First-principles data

* otherwise H-covered Si(001)-2×1, band of the Ge-Si stretch of SiH2 bonded to Cl and Ge (one mode per cell) at the reacting site after the step SiH2Cl2(g) → SiH2Cl* + Cl* (at neighbouring atoms of two dimers in one row (bare Ge and bare Ge)), 2.4 nm² cell: rev-vdW-DF2 (remark: the product may have lower forms) harmonic wavenumber 330 cm-1